With r²SCAN, we obtain for Y2AlTeSeBr3Cl2 (P-1) a calculated band gap of 3.0 eV.